First-principles data

Compound  Case  Method  Remark  Slab deformation energy [eV]  Energy cost of distorting the adsorbate from its free geometry to its adsorbed geometry [eV]  Interaction energy of the deformed adsorbate and surface [eV]  Nonlocal dispersion contribution to the adsorption energy [eV]
acetic acid adsorbed on amorphous SiO2 with 4.1 OH per nm²  undissociated, 0.69 molecules/nm²  r2SCAN+rVV10  one small patch, and a learned potential made the glass; the surface is metastable, as it has a lower form  0.17  0.05  -1.32  -0.25
SiMeCl3 adsorbed on Si(100)-(2×1), with one H on each dimer atom  undissociated, 0.85 molecules/nm²  r2SCAN+rVV10  -  0.01  0.00  -0.32  -0.27